Y2Pt6B (space group Fm-3m)
functional: HSE06 hybrid DFT
theoretical band gap: 0.00 eV

Ru3ZrSi2 (space group P-3m1)
functional: DFT-LDA
theoretical band gap: 0.00 eV

CuHfInPd (space group Imm2, #44)
functional: vdW-DF2
theoretical band gap: 0.00 eV

chalcopyrite zinc tin nitride, +1% biaxial strain in the (001) plane
functional: r2SCAN meta-GGA
theoretical band gap: 0.33 eV

CoPbSn (space group Ima2, #46)
functional: HISS
theoretical band gap: 0.00 eV

Hf2PtSSe3Te2 (space group Cm, #8)
functional: BEEF-vdW
theoretical band gap: 0.18 eV

HfRh4Ta3 (space group Cm, #8)
functional: optB88-vdW
theoretical band gap: 0.00 eV

PdSeO4 (space group C2/c)
functional: HSE06 hybrid DFT
theoretical band gap: 3.33 eV